Computed values

NiGe (nickel germanide) (P4/nmm) ((110) in-plane biaxial strain of -4.5%) was studied in LDA, where its near-Fermi-level density of states (DOS, window half-width ≈ 0.2 eV) equals 0.361 states/eV per atom and its average band velocity magnitude at E_F equals 5.176 10⁵ m/s.